Co2BC in P-6m2 | DFT (PBEsol) | formation energy 0.2 eV/atom
Cu2HgGeSe3Te in Aem2, no. 39 | DFT (PBEsol) | total-energy difference E − E(ordered Cm) 1.398 meV atom⁻¹